Simulation summary

DFT (PBEsol) predicts that Ru3Pt (Pmm2, no. 25) (+1.6% strain along [010], no Poisson relaxation) has a mean density of states in a window of roughly ±0.2 eV centred on EF of 1.105 states/eV per atom, a mean Fermi speed of 3.840 10⁵ m/s, a strain energy per atom of 6.316 meV per atom and a uniaxial normal stress (compression negative) of 9.307 GPa.
r2SCAN meta-GGA predicts that ordered Hf0.5Zr0.5C (P4/mmm, no. 123) (ε_[001] = +1%, uniaxial) has a mean density of states in a window of roughly ±0.2 eV centred on EF of 0.119 states/eV per atom.
DFT (PBEsol) gives ordered In0.75Ga0.25P (I-42m, no. 121) a mean density of states in a window of roughly ±0.2 eV centred on EF of 0.363 states/eV per atom.
DFT-LDA gives VTiSi2 (Pmmm, no. 47) (keeping the ZrTiSi2 lattice) a mean density of states in a window of roughly ±0.2 eV centred on EF of 0.889 states/eV per atom.
r2SCAN meta-GGA predicts that CdHgTe2 (P4/mmm) has a mean density of states in a window of roughly ±0.2 eV centred on EF of 0.445 states/eV per atom and a mean Fermi speed of 6.326 10⁵ m/s.
DFT (PBE) gives Ag3Cu2NiSn2 (Pmm2, no. 25) a mean density of states in a window of roughly ±0.2 eV centred on EF of 0.335 states/eV per atom.
DFT (PBE) gives TaWS3Se (P3m1, no. 156) ((0001) biaxial strain, ε = +1%) a mean density of states in a window of roughly ±0.2 eV centred on EF of 0.409 states/eV per atom.
DFT (PBEsol) predicts that MnCo (P-6m2, no. 187) (+3% strain along [0001], no Poisson relaxation) has a mean density of states in a window of roughly ±0.2 eV centred on EF of 1.391 states/eV per atom, a mean Fermi speed of 3.084 10⁵ m/s, a strain energy per atom of 15.68 meV per atom and a uniaxial normal stress (compression negative) of 16.21 GPa.
r2SCAN meta-GGA predicts that WVC2 (Pmm2, no. 25) (+2.4% [001]/[100] shear strain) has a mean density of states in a window of roughly ±0.2 eV centred on EF of 0.729 states/eV per atom, a mean Fermi speed of 2.920 10⁵ m/s, a strain energy per atom of 3.037 meV per atom and a shear stress σs of 4.113 GPa.
DFT (PBEsol) gives PtSn4 (Ccce, no. 68) (+3% strain along [001], no Poisson relaxation) a mean density of states in a window of roughly ±0.2 eV centred on EF of 0.304 states/eV per atom.
r2SCAN meta-GGA predicts that NbW2 (I4/mmm, no. 139) ((001) biaxial strain, ε = -0.8%) has a mean density of states in a window of roughly ±0.2 eV centred on EF of 0.400 states/eV per atom.
revPBE predicts that MoTiS3Te (P3m1, no. 156) has a mean density of states in a window of roughly ±0.2 eV centred on EF of 0.610 states/eV per atom and a largest local magnetic moment (spin contribution) of 0.188 μB.
DFT (PBEsol) predicts that Mg2PdAl (F-43m, no. 216) (keeping the Li2PdAl lattice) has a mean density of states in a window of roughly ±0.2 eV centred on EF of 0.231 states/eV per atom, a mean Fermi speed of 10.32 10⁵ m/s, a polarization-averaged intraband plasma energy of 6.996 eV and a direction-averaged ρλ of 10.68 10⁻¹⁶ Ω m².
PBEsol+SOC predicts that rock-salt ZrC (Fm-3m) has a mean density of states in a window of roughly ±0.2 eV centred on EF of 0.152 states/eV per atom and a mean Fermi speed of 5.351 10⁵ m/s.
DFT (PBE) predicts that ordered HgHf0.5Zr0.5Si (P-3m1, no. 164) has a mean density of states in a window of roughly ±0.2 eV centred on EF of 0.735 states/eV per atom.
PBEsol+D3(BJ) predicts that CuSe (F-43m) has a mean density of states in a window of roughly ±0.2 eV centred on EF of 0.780 states/eV per atom and a mean Fermi speed of 5.452 10⁵ m/s.
DFT-LDA predicts that CoAg (P3m1, no. 156) ((0001) biaxial strain, ε = -0.5%) has a mean density of states in a window of roughly ±0.2 eV centred on EF of 0.618 states/eV per atom, a mean Fermi speed of 4.503 10⁵ m/s, a spin polarisation near the Fermi level of -48.20 % and a largest local magnetic moment (spin contribution) of 1.634 μB.
SCAN gives LaFeTe3 (Pm-3m) a mean density of states in a window of roughly ±0.2 eV centred on EF of 1.204 states/eV per atom, a spin polarisation near the Fermi level of -62.48 % and a largest local magnetic moment (spin contribution) of 2.955 μB.
rSCAN predicts that CoCu2Sn (P-6m2, no. 187) (remark: not the ground state; doubtful: the run may have ended in a false, metastable or unconverged electronic or spin state) has a mean density of states in a window of roughly ±0.2 eV centred on EF of 1.354 states/eV per atom, a mean Fermi speed of 2.148 10⁵ m/s, a spin polarisation near the Fermi level of -70.02 % and a largest local magnetic moment (spin contribution) of 1.955 μB.
DFT (PBEsol) predicts that NiAs-type nickel antimonide has a mean density of states in a window of roughly ±0.2 eV centred on EF of 0.506 states/eV per atom and a mean Fermi speed of 6.122 10⁵ m/s.
DFT (PBEsol) predicts that A15-type V3Ge has a mean density of states in a window of roughly ±0.2 eV centred on EF of 1.501 states/eV per atom.
DFT (PBE) gives LiRuIn2 (Fm-3m, no. 225) ((110) biaxial strain, ε = +1.5%) a mean density of states in a window of roughly ±0.2 eV centred on EF of 0.535 states/eV per atom, a mean Fermi speed of 6.052 10⁵ m/s, a strain energy per atom of 4.713 meV per atom and a mean biaxial stress (tension positive) of 2.611 GPa.
r2SCAN meta-GGA predicts that SrCaRuO4 (I4mm, no. 107) has a mean density of states in a window of roughly ±0.2 eV centred on EF of 0.458 states/eV per atom.
r2SCAN meta-GGA predicts that La2FeGaO6 (P4/mmm, no. 123) has a mean density of states in a window of roughly ±0.2 eV centred on EF of 0.109 states/eV per atom and a spin polarisation near the Fermi level of -1.11 %.